Task: estimate the rev-vdW-DF2 result for the in-layer Co interstitial defect in free-standing ML 2H-MoTe2 (remark: such values missed their lab check).
Answer: ε(+2/+1) − E_v -0.69 eV, E_c − ε(+2/+1) 1.80 eV, (+2/+1) charge transition level relative to the vacuum level -5.77 eV, ε(+1/0) − E_v 0.04 eV, E_c − ε(+1/0) 1.06 eV and (+1/0) charge transition level relative to the vacuum level -5.04 eV

Task: estimate the HSE06 on r2SCAN+rVV10 geometries result for an unsupported 8-cation-layer HfO2 (-101) slab cleaved from the monoclinic P21/c phase (each face with 1 extra O in peroxide form per 35 Å² surface cell) (remark: not checked against measurements).
Answer: surface energy (mean of both faces, relative to the crystal and free O2 at 0 K) 1.52 J m-2, ΔE vs. bulk m-phase (P21/c) and free O2 at 0 K 412.4 meV per cation, chemisorption energy per O from O2 as a peroxo species on the bare film (negative when favoured) 0.123 eV, vacuum-level difference ΔE_vac between the two sides (absolute value) 0.00 eV and shift in bulk-based ionization potential from the bare-slab value (averaged over both surfaces) 1.44 eV

Task: estimate the r2SCAN ΔSCF on r2SCAN+rVV10 geometries result for a Cl atom (in Cl3Hf; bonded to Hf) of the adsorbed product of the step HfCl4 → HfCl3* + Cl* on Ru(0001)-p(2×2)-O (θ = 1/4, hcp sites) (adsorbate coverage of 0.99 per nm²) (remark: its lab check passed, but had no case like this; the product may have lower forms).
Answer: Cl 2p3/2 core-level binding energy relative to E_F (calibrated against one experimental peak) 198.08 eV

Task: estimate the r2SCAN ΔSCF result for an In atom (with a share of the trapped electrons; neighbours O at 2.19, 2.21, 2.22 and 2.33 Å; nearest metal In at 3.25 Å; 2.2 Å from the defect) at an O vacancy (charge 0; the missing O was bonded to 2 In and 1 Ga; nearest metals In at 2.2 Å, In at 2.3 Å, Ga at 2.9 Å, In at 3.0 Å and Zn at 3.4 Å) in amorphous oxide with a metal composition of In:Ga:Zn = 2:3:1 (remark: not checked against measurements; a learned potential made the glass; it may ionize in a larger cell).
Answer: In 3d core-level binding energy shift relative to the In average in the defect-free film -1.17 eV

Q: What does ωB97M-V//ωB97X-D3(BJ) give for gaseous AlH(OSiH3) (name: hydrido(siloxo)aluminium) (remark: not checked against measurements)?
A: The vertical ionization potential is 7.81 eV, the adiabatic ionization energy is 6.87 eV, the EA (vertical) is 0.97 eV, the AEA is 1.41 eV and the anion vertical electron detachment energy (VEDE) is 1.89 eV.

Task: estimate the HSE06 ΔSCF on r2SCAN geometries result for the F(i)–Ge(In) center in bixbyite In2O3 (space group No. 206) (charge 0, on the In site with 6 O at 2.18 Å, atom: O with 1 Ge at 1.94 Å and 3 In at 2.18 to 2.29 Å, 1.9 Å from the defect) (remark: such values missed their lab check).
Answer: O 1s core-level shift relative to the perfect crystal 0.40 eV

Q: What does HSE06 ΔSCF on r2SCAN+rVV10 geometries give for a C atom (in a molecule with no bond to the surface; bonded to H, N and C; one of 2 alike) of intact adsorbed pyridine on silanol-terminated SiO2 (α-cristobalite, (101) face) with 4.9 single ≡Si–OH sites per nm² (adsorbate coverage of 0.61 per nm²) (remark: its lab check passed, but had no case like this)?
A: The C 1s XPS peak position on a binding-energy scale zeroed at the adsorbate-free surface's vacuum level and calibrated with one measured line is 291.50 eV.

Q: What does PBEsol give for Al_4/θ-TaN(0001):NH (1 ML, on the next N sites) (most stable structure that is 3D or stands on the surface) (remark: an idealized termination)?
A: The d_min(Al-Al) in the cluster is 2.64 Å, the nearest-neighbour distance to surface N is 1.91 Å, the q_B(cluster) is 4.28 e, the cluster net spin magnetic moment from Hirshfeld analysis is 0.7 Bohr magnetons and the energy to detach the cluster from the support with its shape held frozen (positive if bound) is 6.65 eV.

Q: What does r2SCAN give for an O atom (bonded to 2 Ga and 1 Zn; 2.85 Å from the defect) at an O vacancy holding one H (charge -1; as H on metal; the missing O was bonded to 3 Ga; nearest metals Ga at 1.6 Å, Ga at 1.8 Å, Ga at 2.1 Å, Ga at 3.4 Å and Ga at 3.6 Å) in amorphous oxide with a metal composition of In:Ga:Zn = 1:3:2 (remark: not checked against measurements; a learned potential made the glass; metals trap two of the electrons, and in HSE06 such forms are almost never as stable as charge +1; without the cell's charged background, about 0.2 eV higher per unit of positive charge; with the core hole its sign may differ)?
A: The initial-state ΔBE(O 1s) vs. the O mean in the defect-free film is -0.48 eV and the initial-state O 1s core-level binding energy shift relative to the same atom in the defect-free structure is -0.27 eV.

Q: What does r2SCAN+rVV10 give for the etch step (*Si)3Si• + CH2F2(g) → (*Si)3SiF + CH2F(g) (the dangling bond taking F from CH2F2) on Si(111):F with one F per top Si (lateral cell area of 1.15 nm²) (remark: this method missed its lab check on barriers; its electronic state is in doubt; semilocal DFT tends to lower or remove radicals' barriers)?
A: The E_a from the adsorbed state is 0.69 eV, the apparent activation barrier relative to the separated reactants is 0.43 eV, the backward barrier from the adsorbed product state is 1.14 eV and the overall energy barrier, desorption included (largest energy rise from any state to any later state) is 0.69 eV.

Task: estimate the optB88-vdW//rev-vdW-DF2 result for CHC adsorbed on Al-terminated Al3Ti(110) (remark: the same calculation in rev-vdW-DF2 missed its lab check).
Answer: E_f (vs. CH4(g), H2(g)) 2.88 eV

Q: What does r2SCAN give for Cl on O's site in amorphous Ga-Zn oxide (Ga:Zn = 1:5) (mean over sites, Fermi level at the conduction band minimum, against ½Cl2 and ½O2) (remark: a learned potential made the glass; not checked against measurements; some of its traps are shallow in r2SCAN, and may ionise in a larger cell)?
A: The defect formation energy, q = -1 is 2.45 eV.

Task: estimate the r2SCAN-D4//ωB97X-D3(BJ) result for the gas-phase dissociative ionization e⁻ + CuCl(thf) → CuCl⁺ + THF + 2 e⁻ (thf: tetrahydrofuran) (remark: not checked against measurements).
Answer: thermochemical threshold at 0 K 11.43 eV

Task: estimate the PBEsol result for a 3-atom Rh cluster on bare α-MoO3(010) (unreacted with the surface) (remark: the same calculation in r2SCAN+rVV10 missed its lab check; may include a change of the surface itself; an atom lies within the surface).
Answer: energy of the heaped or upright form less the flat-lying form 0.08 eV

Q: What does detailed balance with unit sticking on optB88-vdW//rev-vdW-DF2 give for SiH3Br* on Si-terminated Mo3Si(110) (remark: the same calculation in rev-vdW-DF2 missed its lab check on binding energies; some starts fell apart, so it may be short-lived)?
A: The desorption rate constant at 200 °C, log10(k/s⁻¹) is 1.4, the desorption rate constant at 300 °C, log10(k/s⁻¹) is 4.0 and the desorption rate constant at 400 °C, log10(k/s⁻¹) is 5.9.

Task: estimate the r2SCAN+rVV10 result for w-Al0.67Sc0.33N:In with In at 4.17% of cation sites (cell relaxed to zero stress, single Al30Sc16In2N48 SQS, all units switched together via the layered hexagonal phase).
Answer: volume per cation at the transition state 22.35 Å^3, axial ratio c/a of the saddle-point configuration 1.288 and calculated E_gap (at the transition state) 2.08 eV